First-principles data

crystal  method  remark  result
P4/mbm V3B2(100) on P42/mnm GeO2(100), fit 3  r2SCAN+rVV10 with HSE06 band edges  this method failed a lab check: a barrier's change between two metals on one substrate  barrier height ΦBn 0.0861 eV; barrier height ΦBp 3.66 eV
ZnSe (100)/YCuS2 (100) junction  r2SCAN+rVV10 with HSE06 band edges  -  Ev(ZnSe) - Ev(YCuS2) 0.405 eV; Ec(ZnSe) - Ec(YCuS2) 0.0948 eV